Within DFT-LDA, Ba2ZrTiO6 in #225 ((001) biaxial strain, ε = +1%) is found to have an average electron effective mass of 0.56 m0.
Within SevenNet-0 (machine-learned potential), Ba2ZrPbO6 in P4/mmm (remark: without LO-TO splitting) is found to have a maximum zone-center phonon frequency (no LO-TO splitting) of 677 1/cm.
Within DFT (PBE), Ga2AlNAs2 in P3m1 is found to have a formation energy per atom of -0.23 eV per atom.
Within PET-MAD-S 1.6 (machine-learned potential), HfWTi2Si4 in #6 is found to have a cell volume per atom of 15.0 Å³ per atom.
ScGa2AlN4 in #6 (+2% strain applied along the [010] axis) was studied in DFT (PBE), where its cell volume per atom equals 12.3 Å³ per atom.
Within DFT (PBE), SnGe2N4 in #74 ((001) biaxial strain, ε = +0.75%) is found to have a calculated minimum direct band gap of 0.368 eV.
Within PBE+U, NaNiV2O7 in #13 is found to have a formation energy per atom of -1.99 eV per atom.
Within DFT (PBE), OsSnO in #31 ((001) biaxial strain, ε_∥ = +2.4%, ε_⊥ = 0) is found to have a calculated minimum direct band gap of 0.437 eV.
Within MACE-MPA-0 (machine-learned potential), gamma-TiAl ((100) biaxial strain, ε = +2.4%) is found to have a cell volume per atom of 16.7 Å³ per atom.
A sheet of Bi2InSbSe6 was studied in r2SCAN+D3(BJ), where its directional harmonic mean hole mass ⟨1/m_h*⟩⁻¹ equals 0.920 m0.
Within DFT (PBEsol), rock-salt PbTe in #225 (-1.2% strain applied along the [001] axis) is found to have a volumetric mass density of 8.442 g/cm³, a mean distance to the closest neighbouring atom of 3.179 Å, a minimum first-shell distance around Pb of 3.179 Å, a distance from Pb to its farthest first-shell neighbor of 3.218 Å and a strain averaged over the two transverse directions of 0.035 %. Measurements on unstrained PbTe (rock salt, Fm-3m) find a density of 8.164 g/cm³.
Within PET-OMat-S (machine-learned potential), RbAu4Al6 in P-6m2 is found to have a G_VRH of 33.58 GPa, an isotropic Young's modulus in the Voigt–Reuss–Hill (VRH) scheme of 88.47 GPa, a C11 of 119.9 GPa, a C12 of 56.24 GPa, a C13 of 65.07 GPa and a C33 of 113.8 GPa.
LiNbS3 in #161 ((0001) biaxial strain, ε = -1.5%) was studied in r2SCAN meta-GGA, where its cell volume per atom equals 19.2 Å³ per atom.
YGaN2 in #156 (under 3 GPa pressure) was studied in GW (G0W0 from PBEsol), where its calculated minimum direct band gap equals 1.825 eV.
Within rev-vdW-DF2, GeSSe in P3m1 is found to have a calculated band gap E_g of 0.00 eV.
HfSnSi2O8 in #119 was studied in HSE06 hybrid DFT, where its calculated minimum direct band gap equals 4.383 eV.